Simulation summary

rutile SnO2 (P42/mnm), Rh on Sn's site, charge 0, spin 1/2, about D2h symmetry, nucleus: Sn with 6 O at 2.06 to 2.07 Å, 5.87 Å from the atom with the most spin, mean of 4 alike by DFT-HSE06 (remark: the isotropic part lacks core polarization) → ¹¹⁹Sn isotropic hyperfine parameter 2.12 MHz, anisotropic ¹¹⁹Sn hyperfine coupling constant b (A∥ = a + 2b) -0.07 MHz